DFT results

Q: What does r2SCAN meta-GGA give for Ti-doped m-ZrO₂ (P21/c), 6.25 cat% Ti (clamped to the polar phase's (111) plane at -1% biaxial strain, in its own lowest orientation, one quasi-random Zr30Ti2O64 cell) (remark: not checked against measurements; the monoclinic phase is strongly distorted)?
A: The short lattice constant of the pseudocubic cell is 5.075 Å, the intermediate-length cell edge in the pseudocubic setting is 5.179 Å and the largest pseudocubic lattice parameter is 5.399 Å.

Task: estimate the r²SCAN+rVV10 result for the reaction Si-H* + SiH4 → Si-SiH3* + H2 on hydrogen-terminated silicon (110) surface with one H atom on each topmost Si (1.25 nm² cell).
Answer: length of the new Si-Si bond in the product 2.35 Å

Q: What does r2SCAN meta-GGA give for an O atom (bonded to 3 Ga; 3.02 Å from the defect) at interstitial H (charge -1; as H on metal; nearest metals Ga at 1.7 Å, In at 2.0 Å, Ga at 3.1 Å, Ga at 3.2 Å and Ga at 3.2 Å) in amorphous InGaO_x (In/Ga = 1/5) (remark: not checked against measurements; a learned potential made the glass; usually not the lowest form at this charge; includes a lasting rearrangement of the glass; without the cell's charged background, about 0.2 eV higher per unit of positive charge; with the core hole its sign may differ)?
A: The initial-state O 1s core-level binding energy shift relative to the O average in the defect-free film is -0.30 eV and the change in the atom's initial-state O 1s binding energy on introducing the defect is -0.08 eV.

Task: estimate the a mean-field microkinetic model on optB88-vdW//rev-vdW-DF2 (worse than guessing on published processes) result for thermal Ir ALD on Ir(211) using (MeCp)Ir(COD) followed by N₂H₄ (doses: 10 Pa for 2 s then 100 Pa for 10 s, with 5 s purges, cod: 1,5-cyclooctadiene) (remark: this model missed its lab check; every site acts as a step edge in the model; the precursor already loosens a ligand as it lands; the model has no sink for the precursor's carbon, so any that stays limits growth; self-limited growth).
Answer: net areal density of Ir atoms added per cycle at 400 °C 1.4 atoms/nm²

Q: What does r2SCAN meta-GGA give for nickel diffusion in bulk body-centered cubic tungsten (remark: this method missed its lab check)?
A: The energy of substitutional Ni above the most favourable Ni configuration there is 0.00 eV, the energy of the Ni–vacancy complex on W sites above the most stable Ni configuration there is 3.32 eV and the energy penalty for Ni as an interstitial or interstitialcy relative to its most stable state there is 5.70 eV.

Q: What does r2SCAN meta-GGA give for a substitutional fluorine impurity (F_O) in amorphous In-Ga-Zn-O of composition In:Ga:Zn = 2:3:1 (charge +1, as a fluoride ion, with F bonded to Ga at 1.95 Å, Ga at 2.24 Å, In at 2.40 Å, In at 2.47 Å) (remark: a learned potential made the glass)?
A: The highest harmonic LVM wavenumber of the defect in a rigid host is 405 cm-1 and the q_Bader of that F is -0.80 e.

Task: estimate the rev-vdW-DF2//r²SCAN+rVV10 result for the etch step Cl2(g) → 2 Cl (each on 1 Al) (Cl2 breaking its Cl-Cl bond) on bare Al(111) surface (1.10 nm² cell) (remark: not checked against measurements).
Answer: reaction energy from the separated reactants to the product -4.40 eV

Q: What does rev-vdW-DF2 give for GaMe3 adsorbed on bare cubic TaN(100), distorted (coverage 0.65 per nm², intact) (remark: the thin slab distorts; the surface is metastable, as it has a lower form)?
A: The shortest bond from adsorbate Ga to surface N is 2.06 Å.